Calculated properties

With DFT (r2SCAN), we obtain for famatinite-type Cu3AsSe4 (r2SCAN-optimized geometry) a resistivity–mean free path product for transport along a, constant-λ approximation of 46.1 ×10⁻¹⁶ Ω m², a ρ₀λ product along c (constant mean free path approximation) of 56.5 ×10⁻¹⁶ Ω m² and a ρ·λ (constant-MFP model, with ρ taken as 3/Tr σ) of 49.1 ×10⁻¹⁶ Ω m².

With B3LYP-D4/C-PCM, we obtain for the intermediate in the aqueous cleavage of the B-O bond of [B(OH)2F-OSiH3]⁻ (a cluster model of borosilicate glass) by water (3 further explicit waters, in pure water, dissociative path; at this point: with the bond broken and nothing in its place) a r(B–O_leaving) of 3.429 angstrom.

With DFT (r2SCAN), we obtain for an O atom (bonded to 2 In and 1 Ga at 1.82 to 2.09 Å) in InGaZnO4 in a low-density amorphous state at 5.24 g/cm³ (defect-free, melt-quenched sample 8) (remark: such values missed their lab check; a learned potential made the glass) a nuclear quadrupole coupling constant C_Q of ¹⁷O of 5.74 MHz and an electric field gradient asymmetry parameter of 0.15.

With transition-state theory on r2SCAN+rVV10, we obtain for HfCl4 adsorbed on amorphous SiO2 with 4.1 OH/nm² (simulation cell cross-section 1.45 nm²) (remark: not checked against measurements; one patch of a glass that a learned potential made; the slab has a lower form) an Arrhenius activation energy of molecular desorption at 250 °C of 1.21 eV, a log10(ν_des / s⁻¹) for desorption of the intact molecule at 250 °C of 17.4, a log10[k_des,mol (s⁻¹)] at 150 °C of 3.0, a log10[k_des,mol (s⁻¹)] at 250 °C of 5.7, a log10[k_des,mol (s⁻¹)] at 350 °C of 7.6 and a log10[k_des,mol (s⁻¹)] at 450 °C of 8.9.

Calculations on a Si atom (in C4H12NSi; bonded to N and 2 C, and to O of the surface) of the adsorbed product of the step O-H* + SiMe2(NMe2)2 → O-SiMe2(NMe2)* + HNMe2 on (0001)-oriented α-Al2O3 with its surface hydroxylated to 15.3 bridging OH per nm² (θ = 0.73 nm⁻²) with PBEsol ΔSCF on r2SCAN+rVV10 geometries (remark: not checked against measurements; the product may have lower forms) yield a ΔBE(Si 2p3/2) relative to Si bound to 2 N and 2 C in BDMADMS vapor of -0.58 eV.

With DFT (r2SCAN), we obtain for an O atom (bonded to 2 In, 1 Ga and 1 Zn; 3.53 Å from the defect) at an O vacancy holding one H (charge -1; as H on metal; the missing O was bonded to 2 In and 2 Zn; nearest metals In at 1.7 Å, Zn at 1.9 Å, Zn at 2.0 Å, Zn at 2.6 Å and Zn at 3.3 Å) in amorphous In-Ga-Zn-O (In:Ga:Zn = 1:1:2) (remark: not checked against measurements; a learned potential made the glass; it may ionize in a larger cell; metals trap two of the electrons, and in HSE06 such forms are almost never as stable as charge +1; includes a lasting rearrangement of the glass; without the cell's charged background, about 0.2 eV higher per unit of positive charge; with the core hole its sign may differ) an O 1s XPS binding energy shift (initial-state approximation) referenced to the mean of all O sites in the defect-free film of 0.34 eV and an initial-state chemical shift of the O 1s XPS binding energy from the same atom's defect-free value of -0.03 eV.

Calculations on As_N in beta-Si3N4 (3-fold Si-coordinated N site, mean distance 1.73 Å, total magnetic moment 1 μB for q = +1 and 0 μB for q = 0, metastable configuration for q = 0) with DFT (r2SCAN) (remark: one charge is never the lowest (negative U); such barriers missed their lab check, and real ones can be far lower) yield a classical thermal barrier for electron capture from the 1D configuration-coordinate model, starting charge state +1 of 1.83 eV, a Marcus barrier height for electron trapping at the defect with charge +1 of 2.01 eV, a hole capture barrier E_b (classical, CCD, initial charge state q = 0) of 0.46 eV and a Marcus barrier for hole capture in charge state 0 of 0.35 eV.

With HSE06-D3(BJ)//r2SCAN+rVV10, we obtain for the ligand transfer F* + AlCl(CH3)2 → Cl* + AlF(CH3)2, which hands Cl to a top Sc atom (originally bonded to 5 F) on 5-fold site on the ScF3(100) surface (1.62 nm^2 surface supercell) (remark: r2SCAN+rVV10 missed its lab check on barriers; a lower path may exist; no saddle was found) an E_a from the adsorbed state of 2.13 eV.

Calculations on a Ga dangling bond (backed by three As) near the interface of HfO2 on GaAs(110) (1.0 Å into the GaAs from interface 2, the lower (110) face of GaAs against HfO2, total charge +1, reaction: Ga-H + H on an anion → bare Ga + H2) with hybrid DFT (HSE06) (remark: one path at one site in one model; not checked against measurements) yield a ΔE of the transition state vs. lone neutral DB, free H2 and one hole at E_VBM(GaAs) of -0.41 eV and a final-state energy relative to the isolated neutral dangling bond, gas-phase H2 and a hole at the GaAs VBM of -0.91 eV.

Calculations on an In atom (bonded to 5 O; 2.68 Å from the defect) at interstitial H (charge +1; as a hydroxyl; nearest metals In at 2.7 Å, Ga at 2.7 Å, In at 2.7 Å, In at 2.8 Å and In at 2.9 Å) in amorphous In-Ga-Zn-O (In:Ga:Zn = 4:1:1) with DFT (r2SCAN) (remark: such values missed their lab check, which had only other elements; a learned potential made the glass) yield a nuclear quadrupole interaction constant C_Q(¹¹⁵In) of 192 MHz and an electric field gradient asymmetry parameter of 0.58.

With RPBE on rescaled r2SCAN geometries, we obtain for cleavage on the (211) plane of NiAl in Pm-3m (cut between atomic planes 1.17 Å apart, with Ni and Al outermost on both sides) (remark: not checked against measurements) a relaxed work of separation W_sep in the 1×1 surface cell (both surfaces combined) of 3.52 J m-2, a rigid W_sep (both faces together, unrelaxed) of 3.74 J m-2 and a rigid-block cohesive strength estimated at the separation of maximum traction in r2SCAN of 23.3 GPa.

With r2SCAN+rVV10, we obtain for one CH4 molecule in amorphous silicon oxycarbide with 9% C and no H (modelled as Si42C10O64) (at one cell's lowest site, centred 3.35 Å from the nearest atom of the undisturbed glass, closest contact H to O 3.01 Å, at rest) (remark: the glass is a bond-switching model) a 7th highest harmonic vibrational wavenumber of the guest in the rigid glass of 1310 cm⁻¹, a 8th highest harmonic vibrational wavenumber of the guest in the rigid glass of 1310 cm⁻¹, a 9th highest harmonic vibrational wavenumber of the guest in the rigid glass of 1300 cm⁻¹, a 10th highest harmonic vibrational wavenumber of the guest in the rigid glass of 160 cm⁻¹ and a 11th highest harmonic vibrational wavenumber of the guest in the rigid glass of 130 cm⁻¹.